Relaxed structures from a DFT study of the reaction InMe3 → InMe2* + Me* (dissociative adsorption) on bare Cu2O(111)

They can include metastable forms, forms that only their symmetry keeps from distorting, and reference structures, such as a clean host or a free molecule. Many lattices were held, and may come from another functional. Learned potentials proposed many of the starting structures, and made any amorphous part.

A slab (64 Cu and 32 O atoms), relaxed in r2SCAN+rVV10 with the first 48 atoms held:
96
Lattice="11.9648 0 0 -5.9824 10.3618 0 0 0 25" pbc="T T F"
O 3.5 1.739 6
O 9.482 1.739 6
O 0.509 6.92 6
O 6.491 6.92 6
Cu -1.04 2.603 6.627
Cu 4.942 2.603 6.627
Cu -4.031 7.784 6.627
Cu 1.951 7.784 6.627
Cu 3.378 0.077 6.687
Cu 9.361 0.077 6.687
Cu 2.124 2.662 6.716
Cu 8.107 2.662 6.716
Cu 0.387 5.258 6.687
Cu 6.369 5.258 6.687
Cu -0.867 7.843 6.716
Cu 5.116 7.843 6.716
O 0.505 3.472 7.111
O 6.487 3.472 7.111
O -2.486 8.653 7.111
O 3.496 8.653 7.111
Cu -2.011 4.684 7.224
Cu 3.971 4.684 7.224
Cu -5.002 9.865 7.224
Cu 0.98 9.865 7.224
O -0.15 0.395 8.472
O 5.833 0.395 8.472
O -3.141 5.576 8.472
O 2.842 5.576 8.472
Cu 0.05 3.676 8.914
Cu 6.032 3.676 8.914
Cu -2.941 8.857 8.914
Cu 3.041 8.857 8.914
Cu 1.334 1.229 9.211
Cu 4.325 1.218 9.158
Cu 7.316 1.229 9.211
Cu 10.308 1.218 9.158
Cu -1.658 6.41 9.211
Cu 1.334 6.399 9.158
Cu 4.325 6.41 9.211
Cu 7.316 6.399 9.158
Cu 2.772 3.872 9.252
Cu 8.754 3.872 9.252
Cu -0.219 9.053 9.252
Cu 5.763 9.053 9.252
O 2.842 2.11 9.836
O 8.824 2.11 9.836
O -0.149 7.291 9.836
O 5.833 7.291 9.836
O -0.334 3.941 10.717
O -3.332 9.118 10.716
O 5.781 3.734 10.752
O 2.79 8.917 10.752
Cu 1.28 4.676 11.284
Cu 7.235 4.757 11.302
Cu -1.718 9.854 11.281
Cu 4.247 9.94 11.299
Cu 5.823 1.997 11.395
Cu -1.806 4.844 11.392
Cu 2.835 7.179 11.395
Cu -4.8 10.025 11.393
Cu -0.352 2.245 11.454
Cu 4.292 4.566 11.457
Cu -3.345 7.422 11.452
Cu 1.299 9.749 11.455
Cu 8.731 1.877 11.667
Cu 2.577 2.201 11.663
Cu 5.738 7.063 11.668
Cu -0.423 7.382 11.663
O 5.789 0.269 12.063
O 11.656 0.519 12.086
O 2.804 5.454 12.067
O 8.665 5.697 12.084
Cu 4.598 0.504 13.516
O 8.7 1.602 13.51
O 2.269 2.379 13.494
Cu 1.609 5.7 13.515
O 5.696 6.789 13.511
O -0.737 7.557 13.494
Cu 8.26 4.574 13.555
Cu 5.257 9.759 13.556
Cu 2.241 0.581 13.934
Cu 7.132 2.487 13.935
Cu 4.019 2.84 13.872
Cu 9.976 2.884 13.887
Cu 0.737 3.349 13.859
Cu 5.782 4.98 13.876
Cu -0.752 5.759 13.933
Cu 4.125 7.671 13.936
Cu 1.009 8.023 13.884
Cu 6.973 8.069 13.889
Cu -2.267 8.526 13.865
Cu 2.785 10.157 13.886
O 5.636 3.296 14.521
O -0.786 4.061 14.529
O 2.628 8.475 14.531
O -3.788 9.245 14.532

A slab (64 Cu and 32 O atoms), relaxed in r2SCAN+rVV10 with the first 48 atoms held:
96
Lattice="11.9648 0 0 -5.9824 10.3618 0 0 0 25" pbc="T T F"
O 3.5 1.739 6
O 9.482 1.739 6
O 0.509 6.92 6
O 6.491 6.92 6
Cu -1.04 2.603 6.627
Cu 4.942 2.603 6.627
Cu -4.031 7.784 6.627
Cu 1.951 7.784 6.627
Cu 3.378 0.077 6.687
Cu 9.361 0.077 6.687
Cu 2.124 2.662 6.716
Cu 8.107 2.662 6.716
Cu 0.387 5.258 6.687
Cu 6.369 5.258 6.687
Cu -0.867 7.843 6.716
Cu 5.116 7.843 6.716
O 0.505 3.472 7.111
O 6.487 3.472 7.111
O -2.486 8.653 7.111
O 3.496 8.653 7.111
Cu -2.011 4.684 7.224
Cu 3.971 4.684 7.224
Cu -5.002 9.865 7.224
Cu 0.98 9.865 7.224
O -0.15 0.395 8.472
O 5.833 0.395 8.472
O -3.141 5.576 8.472
O 2.841 5.576 8.472
Cu 0.05 3.676 8.914
Cu 6.032 3.676 8.914
Cu -2.941 8.857 8.914
Cu 3.041 8.857 8.914
Cu 1.334 1.229 9.211
Cu 4.325 1.218 9.158
Cu 7.316 1.229 9.211
Cu 10.307 1.218 9.158
Cu -1.658 6.41 9.211
Cu 1.334 6.399 9.158
Cu 4.325 6.41 9.211
Cu 7.316 6.399 9.158
Cu 2.772 3.872 9.252
Cu 8.754 3.872 9.252
Cu -0.219 9.053 9.252
Cu 5.763 9.053 9.252
O 2.842 2.11 9.836
O 8.824 2.11 9.836
O -0.149 7.291 9.836
O 5.833 7.291 9.836
O -0.258 3.767 10.738
O 5.721 3.753 10.739
O -3.233 8.937 10.74
O 2.755 8.949 10.741
Cu 1.261 4.703 11.281
Cu 7.237 4.69 11.288
Cu -4.726 9.891 11.301
Cu 1.252 9.893 11.292
Cu -0.246 2.043 11.435
Cu 5.74 2.028 11.435
Cu -1.745 4.643 11.397
Cu 4.24 4.643 11.396
Cu -3.206 7.211 11.435
Cu 2.779 7.225 11.437
Cu -1.732 9.808 11.39
Cu 4.261 9.815 11.388
Cu 2.721 1.83 11.666
Cu 8.703 1.813 11.664
Cu -0.143 7.01 11.669
Cu 5.84 7.006 11.668
O 5.724 0.304 12.109
O 11.714 0.318 12.105
O 2.763 5.499 12.1
O 8.739 5.487 12.106
Cu 2.43 4.121 13.375
Cu 8.426 4.105 13.379
Cu 0.106 9.296 13.384
Cu 6.058 9.309 13.392
O 2.613 1.345 13.471
O 8.603 1.304 13.465
O -0.093 6.508 13.473
O 5.887 6.505 13.47
Cu 7.087 2.221 13.947
Cu 4.116 2.331 13.889
Cu 10.089 2.307 13.901
Cu -0.129 4.707 13.885
Cu 5.864 4.702 13.875
Cu 7.406 7.424 13.943
Cu -1.588 7.51 13.879
Cu 4.396 7.5 13.901
Cu -3.345 9.902 13.868
Cu 2.651 9.87 13.898
Cu 1.086 2.241 13.953
Cu 1.429 7.409 13.967
O -0.387 3.062 14.575
O 5.62 3.055 14.565
O 2.902 8.227 14.594
O -3.085 8.253 14.551

A slab (3 C, 64 Cu, 9 H, 1 In and 32 O atoms), relaxed in r2SCAN+rVV10 with the first 48 atoms held:
109
Lattice="11.9648 0 0 -5.9824 10.3618 0 0 0 25" pbc="T T F"
O 3.5 1.739 6
O 9.482 1.739 6
O 0.509 6.92 6
O 6.491 6.92 6
Cu -1.04 2.603 6.627
Cu 4.942 2.603 6.627
Cu -4.031 7.784 6.627
Cu 1.951 7.784 6.627
Cu 3.378 0.077 6.687
Cu 9.361 0.077 6.687
Cu 2.124 2.662 6.716
Cu 8.107 2.662 6.716
Cu 0.387 5.258 6.687
Cu 6.369 5.258 6.687
Cu -0.867 7.843 6.716
Cu 5.116 7.843 6.716
O 0.505 3.472 7.111
O 6.487 3.472 7.111
O -2.486 8.653 7.111
O 3.496 8.653 7.111
Cu -2.011 4.684 7.224
Cu 3.971 4.684 7.224
Cu -5.002 9.865 7.224
Cu 0.98 9.865 7.224
O -0.15 0.395 8.472
O 5.833 0.395 8.472
O -3.141 5.576 8.472
O 2.841 5.576 8.472
Cu 0.05 3.676 8.914
Cu 6.032 3.676 8.914
Cu -2.941 8.857 8.914
Cu 3.041 8.857 8.914
Cu 1.334 1.229 9.211
Cu 4.325 1.218 9.158
Cu 7.316 1.229 9.211
Cu 10.307 1.218 9.158
Cu -1.658 6.41 9.211
Cu 1.334 6.399 9.158
Cu 4.325 6.41 9.211
Cu 7.316 6.399 9.158
Cu 2.772 3.872 9.252
Cu 8.754 3.872 9.252
Cu -0.219 9.053 9.252
Cu 5.763 9.053 9.252
O 2.842 2.11 9.836
O 8.824 2.11 9.836
O -0.149 7.291 9.836
O 5.833 7.291 9.836
O -0.246 3.951 10.716
O 2.741 9.061 10.736
O 5.748 3.758 10.751
O -3.253 8.847 10.752
Cu -0.131 2.18 11.248
Cu 4.263 4.715 11.32
Cu -4.691 9.867 11.325
Cu 4.249 9.96 11.327
Cu 5.74 2.034 11.441
Cu 1.269 4.786 11.387
Cu -1.777 9.738 11.45
Cu 7.228 4.568 11.531
Cu -1.769 4.709 11.47
Cu -3.242 7.141 11.514
Cu 2.751 7.356 11.467
Cu 1.234 9.862 11.467
Cu 5.721 7.01 11.647
Cu 2.704 1.924 11.678
Cu 8.69 2.048 11.672
Cu -0.158 7.218 11.67
O -0.195 0.469 11.913
O 2.785 5.606 12.045
O 5.671 0.307 12.086
O 8.689 5.434 12.289
Cu -1.416 2.847 13.159
O 2.498 1.645 13.51
O 8.778 1.982 13.527
Cu 2.953 4.392 13.472
O 5.598 6.682 13.464
O -0.132 7.146 13.505
Cu 5.773 9.708 13.457
Cu 8.926 0.153 13.806
Cu -0.171 5.339 13.847
Cu -1.786 7.972 13.755
Cu 1.424 8.117 13.782
Cu 5.595 0.039 13.949
Cu 7.059 2.629 13.862
Cu 5.464 4.911 13.946
Cu 7.081 7.685 13.889
Cu 4.263 7.863 13.9
Cu -3.572 10.189 13.852
Cu 1.097 2.746 13.975
Cu 4.088 2.413 14.075
Cu -3.094 5.565 14.162
O -3.391 8.498 14.457
O 2.915 8.861 14.502
O -0.38 3.661 14.582
O 5.563 3.265 14.667
In 9.439 3.454 15.418
C -0.435 10.173 15.827
H -3.17 6.801 15.936
C -3.002 5.73 16.128
H -1.336 9.648 16.169
H 0.44 9.602 16.166
H 5.573 0.791 16.323
H -2.06 5.671 16.687
H 10.314 1.358 16.836
H 8.138 5.374 16.753
H 8.53 1.399 16.896
C 9.44 1.995 16.977
H 9.486 2.487 17.949

A slab (3 C, 64 Cu, 9 H, 1 In and 32 O atoms), relaxed in r2SCAN+rVV10 with the first 48 atoms held:
109
Lattice="11.9648 0 0 -5.9824 10.3618 0 0 0 25" pbc="T T F"
O 3.5 1.739 6
O 9.482 1.739 6
O 0.509 6.92 6
O 6.491 6.92 6
Cu -1.04 2.603 6.627
Cu 4.942 2.603 6.627
Cu -4.031 7.784 6.627
Cu 1.951 7.784 6.627
Cu 3.378 0.077 6.687
Cu 9.361 0.077 6.687
Cu 2.124 2.662 6.716
Cu 8.107 2.662 6.716
Cu 0.387 5.258 6.687
Cu 6.369 5.258 6.687
Cu -0.867 7.843 6.716
Cu 5.116 7.843 6.716
O 0.505 3.472 7.111
O 6.487 3.472 7.111
O -2.486 8.653 7.111
O 3.496 8.653 7.111
Cu -2.011 4.684 7.224
Cu 3.971 4.684 7.224
Cu -5.002 9.865 7.224
Cu 0.98 9.865 7.224
O -0.15 0.395 8.472
O 5.833 0.395 8.472
O -3.141 5.576 8.472
O 2.841 5.576 8.472
Cu 0.05 3.676 8.914
Cu 6.032 3.676 8.914
Cu -2.941 8.857 8.914
Cu 3.041 8.857 8.914
Cu 1.334 1.229 9.211
Cu 4.325 1.218 9.158
Cu 7.316 1.229 9.211
Cu 10.307 1.218 9.158
Cu -1.658 6.41 9.211
Cu 1.334 6.399 9.158
Cu 4.325 6.41 9.211
Cu 7.316 6.399 9.158
Cu 2.772 3.872 9.252
Cu 8.754 3.872 9.252
Cu -0.219 9.053 9.252
Cu 5.763 9.053 9.252
O 2.842 2.11 9.836
O 8.824 2.11 9.836
O -0.149 7.291 9.836
O 5.833 7.291 9.836
O -0.23 3.777 10.743
O 5.766 3.851 10.746
O -3.236 8.936 10.748
O 2.721 8.995 10.734
Cu 1.282 4.725 11.275
Cu -4.752 9.854 11.299
Cu -1.738 9.875 11.308
Cu -0.248 2.057 11.438
Cu 5.761 2.133 11.444
Cu 4.289 4.731 11.418
Cu 1.254 9.931 11.375
Cu -1.718 4.615 11.453
Cu 7.273 4.673 11.466
Cu -3.187 7.22 11.456
Cu 2.764 7.286 11.453
Cu 4.227 9.816 11.459
Cu 2.859 1.837 11.662
Cu 8.781 1.965 11.665
Cu -0.185 6.997 11.67
Cu 5.835 7.286 11.669
O 11.72 0.326 12.091
O 5.711 0.397 12.054
O 2.777 5.551 12.078
O -3.177 5.504 12.15
Cu 2.433 4.255 13.409
Cu -0.359 9.416 13.382
O 2.984 1.418 13.48
O 8.694 1.846 13.497
O -0.133 6.509 13.479
O 5.843 7.283 13.515
Cu 7.18 2.914 13.611
Cu 5.793 5.441 13.685
Cu -5.415 10.072 13.693
Cu 8.573 0.022 13.763
Cu 4.293 2.661 13.811
Cu 1.259 7.669 13.849
Cu 4.204 8.098 13.766
Cu 10.377 2.517 13.856
Cu 0.007 4.718 13.933
Cu 1.416 2.215 14.036
Cu 8.645 5.207 13.997
Cu -1.582 7.482 14.083
Cu -4.48 7.879 14.095
Cu -2.944 10.033 14.071
O 5.67 3.722 14.372
O 2.621 8.697 14.404
O -0.044 3.052 14.639
O -2.924 8.408 14.853
C 8.545 4.93 15.876
H 8.481 3.858 16.131
H 5.977 1.005 16.264
H 7.707 5.499 16.315
H 7.654 1.57 16.404
H -2.528 5.292 16.406
In 5.972 3.679 16.519
H 5.38 6.301 16.571
C 6.646 1.674 16.813
H 3.906 5.359 16.873
C 4.964 5.458 17.127
H 6.65 1.395 17.867
H 5.064 5.64 18.197

A slab (3 C, 64 Cu, 9 H, 1 In and 32 O atoms), relaxed in r2SCAN+rVV10 with the first 48 atoms held:
109
Lattice="11.9648 0 0 -5.9824 10.3618 0 0 0 25" pbc="T T F"
O 3.5 1.739 6
O 9.482 1.739 6
O 0.509 6.92 6
O 6.491 6.92 6
Cu -1.04 2.603 6.627
Cu 4.942 2.603 6.627
Cu -4.031 7.784 6.627
Cu 1.951 7.784 6.627
Cu 3.378 0.077 6.687
Cu 9.361 0.077 6.687
Cu 2.124 2.662 6.716
Cu 8.107 2.662 6.716
Cu 0.387 5.258 6.687
Cu 6.369 5.258 6.687
Cu -0.867 7.843 6.716
Cu 5.116 7.843 6.716
O 0.505 3.472 7.111
O 6.487 3.472 7.111
O -2.486 8.653 7.111
O 3.496 8.653 7.111
Cu -2.011 4.684 7.224
Cu 3.971 4.684 7.224
Cu -5.002 9.865 7.224
Cu 0.98 9.865 7.224
O -0.15 0.395 8.472
O 5.833 0.395 8.472
O -3.141 5.576 8.472
O 2.841 5.576 8.472
Cu 0.05 3.676 8.914
Cu 6.032 3.676 8.914
Cu -2.941 8.857 8.914
Cu 3.041 8.857 8.914
Cu 1.334 1.229 9.211
Cu 4.325 1.218 9.158
Cu 7.316 1.229 9.211
Cu 10.307 1.218 9.158
Cu -1.658 6.41 9.211
Cu 1.334 6.399 9.158
Cu 4.325 6.41 9.211
Cu 7.316 6.399 9.158
Cu 2.772 3.872 9.252
Cu 8.754 3.872 9.252
Cu -0.219 9.053 9.252
Cu 5.763 9.053 9.252
O 2.842 2.11 9.836
O 8.824 2.11 9.836
O -0.149 7.291 9.836
O 5.833 7.291 9.836
O 5.73 3.734 10.745
O -0.255 3.82 10.738
O -3.225 9 10.745
O 2.762 8.976 10.741
Cu 4.23 4.672 11.3
Cu 7.232 4.681 11.29
Cu 4.268 9.927 11.28
Cu -1.735 4.725 11.397
Cu 1.248 4.665 11.445
Cu -3.23 7.281 11.438
Cu -4.696 9.902 11.404
Cu 5.768 2.017 11.453
Cu -0.224 2.108 11.452
Cu 2.763 7.26 11.45
Cu -1.714 9.816 11.472
Cu 1.269 9.8 11.456
Cu 8.789 1.843 11.674
Cu 2.834 2.018 11.67
Cu 5.789 6.965 11.653
Cu -0.172 7.162 11.664
O -0.213 0.373 12.082
O 2.765 5.525 12.088
O 8.7 5.55 12.063
O 5.778 0.303 12.155
Cu 8.489 4.232 13.4
Cu 5.451 9.4 13.386
O 8.848 1.409 13.494
O 2.813 1.904 13.517
O 5.85 6.483 13.458
O -0.24 7.067 13.497
Cu 3.361 4.622 13.645
Cu -1.824 8.042 13.591
Cu 2.712 0.066 13.691
Cu 10.255 2.568 13.82
Cu 1.257 2.866 13.775
Cu -0.3 5.243 13.753
Cu 7.188 7.685 13.829
Cu 1.422 7.78 13.858
Cu 3.019 9.979 13.935
Cu 4.355 7.402 14.019
Cu -0.394 10.324 13.991
Cu 7.348 2.281 14.118
Cu 4.429 2.536 14.129
Cu 5.906 4.738 14.058
O -0.306 3.552 14.371
O -3.382 8.715 14.398
O 2.958 8.321 14.65
O 5.959 3.133 14.887
C -0.591 10.007 15.859
H -0.625 8.925 16.073
H 4.491 0.162 16.236
H -1.435 6.534 16.182
H -3.095 5.937 16.391
H 6.223 0.038 16.458
H 2.001 0.791 16.511
In -3.098 8.621 16.544
C -2.347 6.636 16.776
H -5.236 10.116 17.226
C -4.167 10.339 17.217
H -2.134 6.397 17.818
H 2.131 0.28 18.215

A slab (3 C, 64 Cu, 9 H, 1 In and 32 O atoms), relaxed in r2SCAN+rVV10 with the first 48 atoms held:
109
Lattice="11.9648 0 0 -5.9824 10.3618 0 0 0 25" pbc="T T F"
O 3.5 1.739 6
O 9.482 1.739 6
O 0.509 6.92 6
O 6.491 6.92 6
Cu -1.04 2.603 6.627
Cu 4.942 2.603 6.627
Cu -4.031 7.784 6.627
Cu 1.951 7.784 6.627
Cu 3.378 0.077 6.687
Cu 9.361 0.077 6.687
Cu 2.124 2.662 6.716
Cu 8.107 2.662 6.716
Cu 0.387 5.258 6.687
Cu 6.369 5.258 6.687
Cu -0.867 7.843 6.716
Cu 5.116 7.843 6.716
O 0.505 3.472 7.111
O 6.487 3.472 7.111
O -2.486 8.653 7.111
O 3.496 8.653 7.111
Cu -2.011 4.684 7.224
Cu 3.971 4.684 7.224
Cu -5.002 9.865 7.224
Cu 0.98 9.865 7.224
O -0.15 0.395 8.472
O 5.833 0.395 8.472
O -3.141 5.576 8.472
O 2.842 5.576 8.472
Cu 0.05 3.676 8.914
Cu 6.032 3.676 8.914
Cu -2.941 8.857 8.914
Cu 3.041 8.857 8.914
Cu 1.334 1.229 9.211
Cu 4.325 1.218 9.158
Cu 7.316 1.229 9.211
Cu 10.308 1.218 9.158
Cu -1.658 6.41 9.211
Cu 1.334 6.399 9.158
Cu 4.325 6.41 9.211
Cu 7.316 6.399 9.158
Cu 2.772 3.872 9.252
Cu 8.754 3.872 9.252
Cu -0.219 9.053 9.252
Cu 5.763 9.053 9.252
O 2.842 2.11 9.836
O 8.824 2.11 9.836
O -0.149 7.291 9.836
O 5.833 7.291 9.836
O -0.277 3.874 10.739
O 2.735 8.955 10.747
O -3.295 9.096 10.726
O 5.807 3.71 10.755
Cu 1.31 4.673 11.307
Cu 7.252 4.732 11.314
Cu 4.239 9.918 11.275
Cu -1.761 4.778 11.386
Cu 2.808 7.219 11.389
Cu -3.281 7.385 11.43
Cu -4.768 9.987 11.405
Cu 5.783 2.002 11.478
Cu -0.289 2.171 11.466
Cu 4.327 4.564 11.453
Cu 1.242 9.781 11.462
Cu -1.773 9.873 11.462
Cu 8.766 1.846 11.665
Cu 2.738 2.191 11.665
Cu 5.715 7.033 11.654
Cu -0.333 7.216 11.666
O 2.845 5.485 12.03
O -3.258 5.655 12.049
O 11.673 0.439 12.096
O 5.747 0.279 12.157
O 8.784 1.468 13.489
O 2.611 2.281 13.501
Cu 8.485 4.447 13.491
O 5.675 6.764 13.49
O -0.574 7.17 13.5
Cu 5.211 9.671 13.536
Cu 1.828 5.478 13.627
Cu -2.071 8.271 13.618
Cu 2.546 0.436 13.66
Cu 7.007 7.985 13.807
Cu 10.121 2.672 13.914
Cu 4.337 2.833 13.857
Cu 1.016 3.123 13.888
Cu 5.948 4.989 13.926
Cu 5.449 0.088 13.999
Cu 7.303 2.435 14.011
Cu -0.572 5.381 13.951
Cu 4.119 7.607 14.018
Cu 1.098 7.803 13.961
Cu 2.782 10.049 13.97
O -3.597 9.079 14.353
O 5.893 3.34 14.641
O -0.541 3.703 14.607
O 2.644 8.392 14.682
C -0.815 10.246 15.869
H 4.29 0.484 16.171
H -0.927 9.185 16.152
H 1.866 1.307 16.403
H -3.556 6.385 16.434
H -1.855 6.89 16.354
H 5.998 0.263 16.478
In -3.43 9.072 16.513
C -2.807 7.057 16.863
H 0.487 0.374 17.028
C 1.569 0.514 17.094
H -2.695 6.838 17.926
H 1.835 0.799 18.112
